DFT results

rev-vdW-DF2 gives Al(acac)(CH<sub>3</sub>) on the Al/Rh-terminated RhAl(110) surface (acac: acetylacetonate) a length of the Al–O bond in the adsorbed state of 1.88 Å and a r<sub>max</sub>(C–O), adsorbate-internal bonds of 1.45 Å.
rev-vdW-DF2 gives Al(acac)Cl adsorbed on Al/Co-terminated CoAl(110) (acac: acetylacetonate) (remark: the program warned about an electronic state) a length of the Al–O bond in the adsorbed state of 1.86 Å, a r<sub>max</sub>(C–O), adsorbate-internal bonds of 1.46 Å and a length of the Al–Cl bond in the adsorbed state of 2.12 Å.
rev-vdW-DF2 predicts that Al(C2H5)2(dmap) adsorbed on Al/Ni-terminated NiAl(110) (dmap: 1-dimethylamino-2-propoxide) has a length of the Al–O bond in the adsorbed state of 1.92 Å, a length of the C–O bond in the adsorbed state of 1.45 Å and a r<sub>max</sub>(C–N), adsorbate-internal bonds of 1.50 Å.